DFT results

Task: estimate the GGA-PBEsol result for ordered Mg0.25Zn0.75S0.25Se0.75 [Pmm2].
Answer: lowest zone-center optical phonon frequency (negative if imaginary) 57.07 cm-1, average electronic part of the relative permittivity 6.362 and zero-frequency electronic refractive index (directional average) 2.522

Task: estimate the r²SCAN result for YFe2Ga2C [P4/mmm] (-1.5% biaxial strain in the (001) plane).
Answer: lowest zone-center optical phonon frequency (negative if imaginary) 133.2 cm-1

Task: estimate the GFN1-xTB (tight binding) result for SbAl3P4 [P3m1].
Answer: lowest zone-center optical phonon frequency (negative if imaginary) -53.19 cm-1

Task: estimate the r²SCAN result for SrIr3Ga2 [P6/mmm].
Answer: lowest zone-center optical phonon frequency (negative if imaginary) -87.84 cm-1

Q: What does optB88-vdW give for PdSe2Br6 [P-1]?
A: The lowest zone-center optical phonon frequency (negative if imaginary) is 41.14 cm-1.

Q: What does MACE-MPA-0 (machine-learned potential) give for ordered Mg0.2Zn0.8O [C2/m]?
A: The lowest zone-center optical phonon frequency (negative if imaginary) is 119.4 cm-1.

Task: estimate the PET-OMat-S (machine-learned potential) result for Mg3PtAl3Si2 [P-62m].
Answer: lowest zone-center optical phonon frequency (negative if imaginary) 137.0 cm-1

Task: estimate the GGA-PBEsol result for RaSnF6 [R-3] (pressurized to 3 GPa).
Answer: lowest zone-center optical phonon frequency (negative if imaginary) 94.36 cm-1, average electronic part of the relative permittivity 2.563, zero-frequency electronic refractive index (directional average) 1.601 and optical anisotropy Δn (ne − no) 0.033

Task: estimate the r²SCAN result for W5Mo4 [I4/mmm] (-3% equibiaxial strain in (100)).
Answer: lowest zone-center optical phonon frequency (negative if imaginary) 122.8 cm-1

Q: What does GGA-PBEsol give for BaCaMg [I4mm] (-1% equibiaxial strain in (110))?
A: The lowest zone-center optical phonon frequency (negative if imaginary) is 91.44 cm-1.

Task: estimate the r2SCAN+D3(BJ)-ATM result for lithium niobite [P6_3/mmc].
Answer: lowest zone-center optical phonon frequency (negative if imaginary) 74.07 cm-1, average electronic part of the relative permittivity 8.264 and zero-frequency electronic refractive index (directional average) 2.875

Q: What does GGA-PBEsol give for Ta3ZrC4 [Pmmm]?
A: The lowest zone-center optical phonon frequency (negative if imaginary) is 92.53 cm-1, the dimensionless electron–phonon coupling λel-ph is 0.680 and the 300 K electron mean free path is 5.109 nm.

Task: estimate the MACE-MPA-0 (machine-learned potential) result for AgCuZn4 [P4/mmm].
Answer: lowest zone-center optical phonon frequency (negative if imaginary) 84.92 cm-1

Task: estimate the r²SCAN result for MgZrMn4 [F-43m].
Answer: lowest zone-center optical phonon frequency (negative if imaginary) 125.0 cm-1

Q: What does WC give for ordered Cs1.5Li1.5P [R-3m] (using the Cs3Li3As2 cell parameters)?
A: The lowest zone-center optical phonon frequency (negative if imaginary) is 36.34 cm-1.

Q: What does HSEsol give for aluminum antimonide [P6_3/mmc] (-2% equibiaxial strain in (0001))?
A: The lowest zone-center optical phonon frequency (negative if imaginary) is 101.7 cm-1.